DFT results

Compound	Space group	Case	Theory	Remark	Result
monoclinic Y6TaNbO14	C2/m	neutral Y monovacancy (V_Y) (site 3 of 3), supercell size: 44 atoms	DD-PBE0	doubtful	calculated maximum gap around the Fermi energy 2.705 eV
monoclinic WTiSiGe3	C2	(100) surface plane, 8.4 Å thick	PET-MAD-S 1.6 (machine-learned potential)	-	surface formation energy 1.5 J/m²
monoclinic Mg2Zn4Se3Te3	Cm	Te-site Sb (Sb_Te) (next to 4 Zn), site fraction 1/9	HSE	doubtful	substitution energy E_sub 2.1 eV
orthorhombic Sc3AsSeS	Imm2	-	HSE	-	electronic density of states near the Fermi level (within about 0.4 eV) 0.368 states/eV per atom; Hill shear modulus 58.56 GPa; E_VRH 145.8 GPa; energy relative to the composition-weighted average of Sc3AsSe2 and Sc3AsS2 in their Immm forms 4.015 meV per atom; Voigt-Reuss-Hill Poisson ratio ν_VRH 0.245; aggregate compressional wave velocity VP 6.142 km s⁻¹
hexagonal Ti4GaAlN2	P-6m2	neutral Al monovacancy (V_Al), 32 atoms per supercell, pure elements as reference	HSE	doubtful: it includes the strain energy of another functional's geometry	defect formation energy 3.3 eV
orthorhombic Y2RhPt5	Pbam	neutral Pt monovacancy (V_Pt) (site 2 of 3), 32 atoms per supercell, pure elements as reference	r²SCAN	-	defect formation energy 1.8 eV
orthorhombic CsHg2GaSe4	I222	(100) surface plane, 13.3 Å thick	HSE	-	calculated smallest valence-to-conduction band gap at the same k-point 2.727 eV
tetragonal Ir2Pt	I4/mmm	(100) surface plane, 5.5 Å thick	r²SCAN	-	work function Φ 5.2 eV
monoclinic Ba3Pt7Ga2	C2/m	(100) surface plane, 4.6 Å thick	SOGGA	-	work function Φ 3.2 eV
triclinic TaW	P-1	-	SG4	-	electronic density of states near the Fermi level (within about 0.4 eV) 0.715 states/eV per atom
manganese disilicide	-	slab cut parallel to the (001) plane, approximately 15 Å thick, with Ge on the outermost Si sites	r²SCAN	-	net spin moment 0.5 μ_B/atom
Mn2ReCdGe2	Cccm	-	GGA-PBEsol	-	average volume per atom 16 Å³ per atom
ferroelectric LiNbO3	R3c	Lu substituting for Nb, 1 in 8	r2SCAN+rVV10	-	total spin magnetic moment of the cell 2 μ_B; maximum local spin moment 0.735 μ_B
hexagonal BaAuSn	P-6m2	(11-20) surface plane, 12.2 Å thick	r²SCAN	-	surface formation energy 0.7 J/m²
tetragonal TiCrAl6	P4/mmm	-	PBEsol+DMFT	-	max. long-lived d moment (PM state) 1.792 μ_B; maximum equal-time d-shell moment 2.578 μ_B
tetragonal La8Rh5Ag	I-4	Rh-site Pd (Pd_Rh) (site 2 of 2), site fraction 1/10	r2SCAN+SOC	-	electronic density of states near the Fermi level (within about 0.4 eV) 0.680 states/eV per atom